Calculated properties

Calculations on ScTi3S6 (P-1) with DFT (r2SCAN) yield a bulk elastic modulus of 65 GPa. With DFT (r2SCAN), we obtain for chromium germanium carbide (Cr₂GeC) (R3̄m) a bulk elastic modulus of 133 GPa. In the lab, Cr2GeC (MAX 211) shows a bulk modulus of 182 GPa (anvil cell compression). Calculations on Fe₂Pt₃Al (P2/m) with DFT (r2SCAN) yield a bulk elastic modulus of 210 GPa. With DFT (r2SCAN), we obtain for Li₁₁Ti₂₄N₃₆ (Cmmm) a bulk elastic modulus of 216 GPa. With r2SCAN+rVV10, we obtain for Ge9Se2 (P-3m1) a bulk elastic modulus of 67 GPa. Calculations on MgRu₂Al₂ (I4/mmm) with DFT-PBEsol yield a bulk elastic modulus of 141 GPa. With DFT (r2SCAN), we obtain for NbAu₇ (Fm3̄m) a bulk elastic modulus of 154 GPa. Calculations on actinium iodide (AcI₃) (P2₁/m) with r2SCAN+rVV10 yield a bulk elastic modulus of 10 GPa. With r2SCAN+U, we obtain for TiV19O20 (P-1) a bulk elastic modulus of 185 GPa. With r2SCAN+rVV10, we obtain for K₂Co₃Ga₁₃ (Pmma) a bulk elastic modulus of 54 GPa. Calculations on Ca₅Mg₄N₆ (C2/m) with DFT (r2SCAN) yield a bulk elastic modulus of 94 GPa. Calculations on K3PtF (Pm-3m) with DFT (r2SCAN) yield a bulk elastic modulus of 25 GPa. With DFT (r2SCAN), we obtain for Cs₂PbTiO₄ (R3̄m) a bulk elastic modulus of 31 GPa. With DFT (r2SCAN), we obtain for Y4Se5 (I4/m) a bulk elastic modulus of 65 GPa. With r2SCAN+D4, we obtain for Au4Bi2Sb3 (P63/mmc) a bulk elastic modulus of 79 GPa. Calculations on AgVO₄ (C2/c) with DFT (r2SCAN) yield a bulk elastic modulus of 20 GPa.